1. (211) ullmannite-type IrSbSe surface: r²SCAN+rVV10 (remark: may be polar) surface energy 1.72 J m⁻²
2. (010) Mg2ZnTe3 surface (space group No. 9): r²SCAN+rVV10 electron affinity at the semilocal level 3.32 eV, semilocal ionization energy 5.92 eV
3. SrLa12Sn2TcO24 (space group No. 148): r2SCAN rigidity modulus 38 GPa, Young's modulus E 102 GPa
4. Al3Ti8N7 (space group No. 166): r2SCAN formation energy -1.60 eV/atom
5. LiCuGa2O4 (space group No. 164): r2SCAN formation energy -1.84 eV/atom
6. ScNi4Si (space group No. 65): PBEsol net spin moment 0.00 Bohr magnetons per atom
7. Ni3IrAs4Se4 (space group No. 1): r2SCAN volume 17.2 Å³ per atom
8. Hf4TaGe3 (space group No. 140): PBEsol volumetric mass density 12.88 g/cm^3, formation energy ΔE_cp relative to the most competing phases 35 meV atom⁻¹, total density of states (TDOS) at E_F 0.57 per eV per atom